- Zn₃BeO₄ (I-42m): r2SCAN total magnetic moment per atom 0.00 μ_B/atom
- cobalt aluminate spinel: r2SCAN (remark: without scattering by spins) r2SCAN-BTE κ_l ∥ a at room temperature 29.04 W/(m K), lattice thermal conductivity along the b axis at room temperature (BTE, r2SCAN) 29.04 W/(m K), lattice thermal conductivity along the c axis at room temperature (BTE, r2SCAN) 29.04 W/(m K), average lattice thermal conductivity κ_L at room temperature without isotope scattering (Boltzmann transport equation, r2SCAN) 29.06 W/(m K), lattice thermal conductivity along the most conductive direction at room temperature (r2SCAN) 29.04 W/(m K)